When cubic nickel zirconium oxide Ni₆ZrO₈ in Fm3̄m is calculated with HSE06, the calculated Eg (direct) is 3.54 eV.
We ran Boltzmann equation in r2SCAN, with S's mass set to 30.1 on zinc-blende ZnS in F4̄3m (temperature: 300, mass of: S, mass: 30.1) and found that its directionally averaged κL at 300 K from the r2SCAN phonon BTE with one element's mass altered is 35.66 W/m-K, its r2SCAN Boltzmann-transport lattice thermal conductivity κl along the best-conducting direction at 300 K after mass substitution on one element is 35.66 W/m-K, its smallest principal component of the lattice thermal conductivity tensor at 300 K from the Boltzmann transport equation with r²SCAN and a modified mass for one element is 35.66 W/m-K, its ratio of maximum to minimum directional lattice thermal conductivity at 300 K from the Boltzmann transport equation with r2SCAN and an altered atomic mass for one element is 1.00, its isotopically pure average lattice thermal conductivity at 300 K (r2SCAN, BTE, one element's mass changed) is 40.35 W/m-K and its mean fractional linewidth ⟨Γ/ω⟩ at T = 300 K from the phonon BTE (r2SCAN, one element assigned a different mass) is 1.54 %.
We ran r²SCAN on rhombohedral Cu₇S₃Cl₄ in R3 and found that its minimum plasma frequency over polarization directions is 1.78 eV, its median-to-maximum ratio of the plasma frequencies along the three principal axes is 0.70, its solar absorptance of a flat surface is 66 %, its visible light transmittance of a film 200 nm thick is 8 %, its plasmonic figure of merit −ε′/ε″ at 555 nm is 0.00 and its reflectance (555 nm) is 10 %.
When tetragonal ordered Ga₀.₅Al₀.₅Sb in I4̄2d is calculated with r2SCAN+rVV10, the lattice thermal conductivity along the most conductive direction at 300 K (BTE, r2SCAN) is 42.52 W/m-K.
When monoclinic HfP₂O₇ in P2₁/c is calculated with r²SCAN, the εs is 7.0.
We ran r2SCAN+rVV10 on Ca4(O2)F6 in Cmmm and found that its mean atomic volume is 13.3 Å3/atom.
We ran r2SCAN+rVV10 on cubic CsCuTeS₃ in P2₁3 and found that its mean atomic volume is 31.7 Å3/atom.
We ran r2SCAN+U on Ni7O8 in Cmmm and found that its min(E_non-FM) − EFM is -81 meV per magnetic atom.
We ran r2SCAN+rVV10 on orthorhombic intermetallic Cs₂Au₃ in Immm and found that its mean atomic volume is 35.0 Å3/atom.
We ran r²SCAN on cubic intermetallic ThAu₂Sn (331) in Fm3̄m (remark: perhaps lowered by a distortion) and found that its surface energy γ is 0.91 J m-2.
We ran r²SCAN on tetragonal MgCdGe₂P₄ in I4̄ and found that its net magnetic moment μ is 0.00 μB/atom.
We ran r2SCAN+rVV10 on rhombohedral potassium sodium tin chloride KNaSn₂Cl₆ (21̄1̄3) in R3 and found that its surface energy γ is 0.21 J m-2.
When tetragonal tantalum tungsten nitride TaWN in P4/nmm is calculated with r²SCAN, the density is 16.88 g/cm3, the signed distance to the hull of all other phases (positive above) is 78 meV atom⁻¹, the E_coh is 7.73 eV atom⁻¹ and the total DOS at the Fermi energy is 0.22 per eV per atom.
When Ir4Si3As in Pm is calculated with r²SCAN, the ΔHf is -0.62 eV atom⁻¹.
We ran r2SCAN+U on MnRh2O4 in P2/m and found that its net magnetic moment μ is 0.00 μB/atom.
We ran strained cells' levels (r2SCAN, without spin-orbit coupling) on orthorhombic In₅As₃S₃ in Pmm2 and found that its deformation potential constant for holes is 2.8 eV.